Computed values

When Sc3TiSn2N2 in P3m1 (+1.6% biaxial strain in the (0001) plane) is calculated with DFT-LDA, the D(E) averaged from about 0.2 eV below to about 0.2 eV above EF is 0.430 states/eV per atom.
When BaRhIrSi2 in I-4m2 is calculated with r2SCAN meta-GGA, the formation energy per atom is -0.93 eV per atom.
We ran HSEsol on TaSe5 in Cmcm (-0.5% equibiaxial strain in (100)) and found that its calculated VBM–CBM gap is 0.00 eV.
We ran PET-OMat-S (machine-learned potential) on MnCo6Ga6 in Immm (remark: without LO-TO splitting) and found that its highest Γ-point phonon frequency is 314 cm-1.
When CoGaGe in Pnma (-0.75% equibiaxial strain in (001)) is calculated with DFT (PBEsol), the volume is 14.3 Å³ per atom.
When WAlO4 in C2/m is calculated with HSE06 hybrid DFT, the calculated VBM–CBM gap is 2.34 eV.
When Mg6SnAl in P4/mmm (constrained to the Mg6GaAl lattice) is calculated with LAK, the D(E) averaged from about 0.2 eV below to about 0.2 eV above EF is 0.384 states/eV per atom.
We ran HSE06 hybrid DFT on ordered Ta1.5Nb0.5O5 in Cm (-1.6% equibiaxial strain in (001)) and found that its calculated VBM–CBM gap is 3.74 eV.